HISS predicts that CuGePSe in R3m has a DOS within ~0.4 eV of EF of 0.043 states/eV per atom.